According to rev-vdW-DF2, the magnesium cadmium chloride Mg2CdCl6 in C2/m, monoclinic has an electron band mass of 0.49 m0.

According to r2SCAN+D3(BJ)-ATM, Al1 Ga6 P1 Sb6 in Imm2, orthorhombic (remark: doubtful) has an electron band mass of 0.06 m0.

According to OFR2, SrPbIn2Al2Te8 in P422 (remark: doubtful) has an electron band mass of 0.18 m0.

At the rVV10 level, C8H6I4 in P-1, triclinic (remark: doubtful) shows an electron band mass of 5.06 m0.